m-HfO2, defect pair of interstitial O and a H interstitial defect (O_i–H_i), net spin moment: 1 μB for charge -2, 0 μB for charge -3, metastable defect configuration for charge -2
functional: DD-r2SCAN
remark: one charge is never the lowest (negative U); the pair isn't bound at some charges; the host also self-traps holes; such values missed their lab check
photon energy of vertical emission on hole capture at charge -3, if radiative: 1.68 eV
vertical photoionization energy for hole emission from charge state -2: 5.42 eV

diamond-cubic Ge, defect pair of substitutional P and substitutional P (PGe–PGe), spin magnetic moments of 1 and 0 μB in charge states +1 and 0, respectively
functional: DD-r2SCAN
remark: the pair isn't bound at some charges; such values missed their lab check
vertical optical emission energy, conduction band to defect, charge +1 before capture: 0.22 eV
E_opt (vertical), electron photoionization to the conduction band from charge 0: 0.52 eV
photon energy of vertical emission on hole capture at charge 0, if radiative: 0.18 eV
vertical photoionization energy for hole emission from charge state +1: 0.48 eV

w-AlN, defect pair of a missing Al atom and Ga at the Al position (VAl–GaAl), net spin moment: 1 μB for charge -2, 0 μB for charge -3, metastable defect configuration for charge -2
functional: DD-r2SCAN
remark: such values missed their lab check
vertical optical emission energy, conduction band to defect, charge -2 before capture: 2.38 eV
E_opt (vertical), electron photoionization to the conduction band from charge -3: 4.03 eV
photon energy of vertical emission on hole capture at charge -3, if radiative: 2.62 eV
vertical photoionization energy for hole emission from charge state -2: 4.27 eV

Si-I, defect pair of substitutional Se and substitutional Pt (SeSi–PtSi), spin magnetic moments of 1 and 2 μB in charge states +1 and 0, respectively
functional: HISS
remark: the spin is unsure; such values missed their lab check
vertical optical emission energy, conduction band to defect, charge +1 before capture: 0.42 eV
E_opt (vertical), electron photoionization to the conduction band from charge 0: 0.71 eV
photon energy of vertical emission on hole capture at charge 0, if radiative: 0.71 eV
vertical photoionization energy for hole emission from charge state +1: 1.00 eV

ordered Hf0.5Zr0.5O2 (space group #7), Ag at the Hf position (AgHf), net spin moment: 2 μB for charge +1, 1 μB for charge 0, metastable defect configuration for charge 0
functional: HISS
remark: the same atoms are lower as another defect; such values missed their lab check
vertical optical emission energy, conduction band to defect, charge +1 before capture: 4.05 eV

hexagonal La2O3 (space group #164), C at the O position (CO), net spin moment: 1 μB for charge +3, 2 μB for charge +2, metastable defect configuration for charge +2
functional: HISS
remark: one charge is never the lowest (negative U); a lower electronic state was found; the host also self-traps holes; such values missed their lab check
photon energy of vertical emission on hole capture at charge +2, if radiative: 3.38 eV
vertical photoionization energy for hole emission from charge state +3: 5.79 eV

monoclinic ZrO2, Bi at the Zr position (BiZr), spin magnetic moments of 0 and 1 μB in charge states +1 and 0, respectively
functional: DD-r2SCAN
remark: one charge is never the lowest (negative U); the host also self-traps holes; such values missed their lab check
photon energy of vertical emission on hole capture at charge 0, if radiative: 1.41 eV
vertical photoionization energy for hole emission from charge state +1: 3.67 eV

low quartz (SiO2), defect pair of a Li interstitial defect and C at the O position (Li_i–C_O), net spin moment: 1 μB for charge +2, 2 μB for charge +1, metastable defect configuration for charge +2
functional: HISS
remark: one charge is never the lowest (negative U); it has rearranged away from the named sites; the pair isn't bound at some charges; such values missed their lab check
vertical optical emission energy, conduction band to defect, charge +2 before capture: 6.46 eV
vertical photoionization energy for hole emission from charge state +2: 2.51 eV